DFT results

When a substitutional bismuth impurity at the germanium site (site 1 of 3) in Au3 Ba2 Ge4 Mg1 (P-4m2, No. 115) (1 in every 16 substituted) is calculated with r2SCAN+D3(BJ)-ATM+SOC, the density of states within about 0.4 eV of the Fermi level is 0.352 states/eV per atom.

We ran v2-sregTM on a neutral Zr vacancy in Zr2RuGe2 (P4/mbm) (30-atom cell) and found that its density of states within about 0.4 eV of the Fermi level is 0.519 states/eV per atom.

We ran DFT-LDA on Ir6 Mn1 Ti5 (P2/m, No. 10) (remark: not the ground state) and found that its density of states within about 0.4 eV of the Fermi level is 0.823 states/eV per atom, its spin polarisation near the Fermi level is -11.63 % and its largest spin moment on one atom is 3.219 μB.

When a neutral As vacancy in B2PAs (Cm) (under +1.2% of biaxial strain in the (10-10) plane ({211} on the underlying cubic axes), 36-atom cell) is calculated with rev-vdW-DF2, the calculated widest gap near the Fermi level is 0.620 eV and the calculated gap between filled and empty levels is 0.000 eV.

When the (0001) Ag6 Al1 surface (R-3, No. 148) (11.6 Å thick) is calculated with r2SCAN+SOC (remark: doubtful: it includes the strain energy of another functional's geometry), the surface energy is 1.0 J/m².

When Nb4SnSe8 (F-43m) is calculated with PET-OMAD-S (machine-learned potential), the lowest optical phonon at the zone centre (negative if imaginary) is 65.51 cm⁻¹.

We ran optB88-vdW on P substituting for S (site 3 of 3) in Pt2S3 (C2/m) (1 in 18) and found that its density of states within about 0.4 eV of the Fermi level is 0.234 states/eV per atom.

When a neutral gold self-interstitial in Ac1 As1 Au1 H1 (P3m1, No. 156) (32 atoms/cell) is calculated with DFT (r2SCAN), the calculated gap between filled and empty levels is 0.000 eV.

We ran DFT (r2SCAN) on Cd1 Pd3 (P63/mmc, No. 194) and found that its energy of formation is -0.3 eV per atom.

When the (100) ordered PbSe0.5Te0.5 surface (I41/amd, No. 141) (9.4 Å thick) is calculated with hybrid DFT (HSE06), the electron affinity is 3.6 eV.

We ran DFT-LDA on a neutral titanium-site vacancy in ordered Zr0.5Ti0.5SiSe (P4mm, No. 99) (48 atoms/cell) and found that its calculated gap between filled and empty levels is 0.000 eV.

When Cu substituting for Ge (site 2 of 3) in CaGeO3 wollastonite (P-1) (1 in 6) is calculated with MACE-MPA-0 (machine-learned potential), the substitution energy is 5.8 eV.

We ran vdW-DF3-opt2 on a neutral hafnium-site vacancy (3-fold site) in Hf3 N2 Sn1 (P63/mmc, No. 194) (36-atom supercell, elemental reference states) (remark: doubtful: it includes the strain energy of another functional's geometry) and found that its defect formation energy is 2.2 eV.

We ran hybrid DFT (HSE06) on Cl substituting for S (site 1 of 2) in HgZnS2 (Pna21) (1 in 16) and found that its calculated widest gap near the Fermi level is 1.626 eV and its calculated gap between filled and empty levels is 0.000 eV.

We ran hybrid DFT (HSE06) on a neutral tantalum-site vacancy (next to 4 Ir, 4 Rh and 4 Ta) in Ir1 Rh2 Ta3 (P4/mmm, No. 123) (24 atoms/cell) and found that its density of states within about 0.4 eV of the Fermi level is 0.599 states/eV per atom.

When a neutral P interstitial in InGa3Al2P6 (C2) (36-atom cell, from the pure elements) is calculated with r2SCAN+D3(BJ)-ATM (remark: doubtful: it includes the strain energy of another functional's geometry), the defect formation energy is 3.1 eV.